First-principles data

r2SCAN+rVV10 predicts that BiSbTe3 (space group #62) has an electron effective mass m* of 0.23 m0.
PBEsol gives Pb2TiSnO6 (space group #99) (+3.6% biaxial strain parallel to (110)) an electron effective mass m* of 0.49 m0.
PBEsol gives LuAlP2 (space group P3m1) an electron effective mass m* of 0.48 m0.
r2SCAN predicts that scandium aluminate (ScAlO3) (space group #127) has an electron effective mass m* of 0.81 m0.